Computed values

When a tellurium dopant on an oxygen site in monoclinic ZrO2 (charge -1, spin 1/2, on the O site with 3 Zr at a mean 2.09 Å, about C1 symmetry, nucleus: Zr with 7 O at 2.04 to 2.30 Å, 3.07 Å from the atom with the most spin) is calculated with HSE06 (remark: hardly checked against measurements for such a metal; much of the isotropic part may be the PAW potential's error; the isotropic part is numerically unsure by about 3 MHz; the orbital term is left out, and may be large; the isotropic part lacks core polarization), the isotropic ⁹¹Zr hyperfine coupling a is 28.0 MHz. When a tantalum dopant on a hafnium site complexed with a lanthanum dopant on a hafnium site in HfZrO4 in Pc (polar orthorhombic phase, Hf and Zr in alternate (001) planes, charge +1, spin 1/2, about C1 symmetry, nucleus: Zr with 7 O at 2.03 to 2.29 Å, 4.03 Å from the atom with the most spin) is calculated with r²SCAN on HSE06 geometries (remark: a lower, rearranged state exists; the isotropic part is numerically unsure by about 3 MHz; the isotropic part lacks core polarization; in a test radical the isotropic part was over 25% off the all-electron value), the isotropic ⁹¹Zr hyperfine coupling a is -11.8 MHz. We ran r²SCAN on HSE06 geometries on a zirconium dopant on an aluminum site complexed with a germanium dopant on an aluminum site in corundum (Al2O3) (charge +1, spin 1/2, about C3 symmetry, nucleus: Zr with 6 O at 2.04 to 2.08 Å, part of the defect, 2.74 Å from the atom with the most spin) (remark: this charge is never the stable one; the isotropic part is numerically unsure by about 3 MHz; the isotropic part lacks core polarization; in a test radical the isotropic part was over 25% off the all-electron value) and found that its isotropic ⁹¹Zr hyperfine coupling a is 13.0 MHz. We ran r²SCAN on HSE06 geometries on a zirconium dopant on an aluminum site complexed with a scandium dopant on an aluminum site in 2H-AlN (charge 0, spin 1/2, about C1 symmetry, nucleus: Zr with 4 N at 2.04 to 2.12 Å, part of the defect and with the most spin) (remark: hardly checked against measurements for such a metal; much of the isotropic part may be the PAW potential's error; the isotropic part is numerically unsure by about 3 MHz; the orbital term is left out, and may be large; the isotropic part lacks core polarization; in a test radical the isotropic part was over 25% off the all-electron value) and found that its isotropic ⁹¹Zr hyperfine coupling a is -54.2 MHz. We ran r²SCAN on HSE06 geometries on a nitrogen dopant on an oxygen site complexed with a nitrogen dopant on an oxygen site in ZrSiO4 in I4_1/amd (charge +1, spin 1/2, about C1 symmetry, nucleus: Zr with 7 O at 2.10 to 2.29 Å and 1 N at 2.43 Å, 3.3 Å from the atom with the most spin) (remark: a lower, rearranged state exists; the isotropic part is numerically unsure by about 3 MHz; the isotropic part lacks core polarization; in a test radical the isotropic part was over 25% off the all-electron value) and found that its isotropic ⁹¹Zr hyperfine coupling a is -25.6 MHz.